We ran PBEsol on HSE06 geometries on an osmium-on-titanium substitution in tetragonal TiSrO₃ (I4/mcm, #140) (charge +1, spin 3/2, about C1 symmetry, nucleus: Ti with 6 O at 1.87 to 2.04 Å, 3.93 Å from the atom with the most spin, mean of 3 alike) (remark: hardly checked against measurements for such a metal; some of the distortion may be the host's own) and found that its A_iso(⁴⁷Ti) is 0.78 MHz and its dipolar hyperfine constant T for ⁴⁷Ti (A∥ = a_iso + 2T) is -0.10 MHz. We ran PBEsol on HSE06 geometries on a palladium-on-titanium substitution in rutile TiO₂ (charge +1, spin 1/2, about C1 symmetry, nucleus: Ti with 6 O at 1.89 to 2.04 Å, 4.57 Å from the atom with the most spin) (remark: hardly checked against measurements for such a metal; a lower, rearranged state exists) and found that its A_iso(⁴⁷Ti) is -0.13 MHz and its dipolar hyperfine constant T for ⁴⁷Ti (A∥ = a_iso + 2T) is -0.08 MHz. We ran HSE06 hybrid DFT on a lutetium-on-hafnium substitution complexed with a titanium-on-hafnium substitution in monoclinic HfO₂ (charge 0, spin 1/2, about C1 symmetry, nucleus: Ti with 7 O at 1.82 to 2.24 Å, part of the defect, 2.08 Å from the atom with the most spin) (remark: transition-metal guests' couplings missed their lab check; much of the isotropic part may be the PAW potential's error; the orbital term is left out, and may be large) and found that its A_iso(⁴⁷Ti) is 3.26 MHz. We ran DD-PBE0 on HSE06 geometries on Ti on Hf's site next to interstitial H in HfZrO4 (Pc) (polar orthorhombic phase, Hf and Zr in alternate (001) planes, charge -2, spin 1/2, about C1 symmetry, nucleus: Ti with 7 O at 2.05 to 2.51 Å, part of the defect and with the most spin) (remark: transition-metal guests' couplings missed their lab check; much of the isotropic part may be the PAW potential's error; the orbital term is left out, and may be large) and found that its A_iso(⁴⁷Ti) is 44.9 MHz.